Within MACE-MPA-0+D3(BJ) (machine-learned potential), V_O^{0} (site 1 of 3) in ordered Mg0.2Zn0.8O (R-3m) (40-atom host supercell, chemical potentials taken from the elemental phases) is found to have a formation enthalpy of 5.86 eV.
Within DFT (r2SCAN), a thin film exposing the (11-20) face of Al2InN3 (≈10-Å-thick layer with the outermost In substituted by Sc, indices in the ordered crystal's lattice basis) is found to have an ionization potential (IP) of 4.60 eV.
Within LDA (VWN), Sn_Si in CsCl-type RuSi (1 out of 16) is found to have a mean density of states in a window of roughly ±0.4 eV centred on E_F of 0.178 states/eV per atom.
A nanosheet of β-GaSe (4 ML) was studied in PET-OMAD-S+D3(BJ) (machine-learned potential), where its cleavage energy E_cl equals 0.49 J/m2.